r2SCAN predicts that Mn2Nb5O4 (I4/mmm) has a heat of formation of -1.57 eV/atom.
r²SCAN+U gives FeAlO3 (R3c) a heat of formation of -2.52 eV/atom.
r2SCAN predicts that Cu3GaO6 (R3) has a heat of formation of -0.92 eV/atom.
r2SCAN gives Y3B (Pmma) a heat of formation of -0.21 eV/atom.
r2SCAN predicts that YMn2AlC (Cmcm) has a heat of formation of -0.27 eV/atom.
r²SCAN+rVV10 gives DyAl2PBr6 (Cm) a heat of formation of -1.45 eV/atom.
r²SCAN+rVV10 gives CoTiMoS6 (P2/m) a heat of formation of -0.82 eV/atom.
r2SCAN predicts that MnNb2N3 (P-62m) has a heat of formation of -0.96 eV/atom.
r²SCAN+rVV10 gives InZrSbO6 (P6322) a heat of formation of -2.29 eV/atom.
r2SCAN predicts that Mg3PtO5 (P-1) (no spin) has a heat of formation of -2.20 eV/atom.
r2SCAN predicts that ZrOs3B2 (P6/mmm) has a heat of formation of -0.37 eV/atom.
r2SCAN gives CsNaSrSi4 (P213) a heat of formation of -0.22 eV/atom.
r2SCAN gives GaO (P63/mmc) a heat of formation of -1.61 eV/atom.
r²SCAN+rVV10 gives AgGaSnO2 (Pca21) a heat of formation of -1.31 eV/atom.
r2SCAN gives ScTaN2 (P63/mmc) a heat of formation of -1.87 eV/atom.
r²SCAN+rVV10 predicts that Sn2VO4F (Pbca) has a heat of formation of -2.19 eV/atom.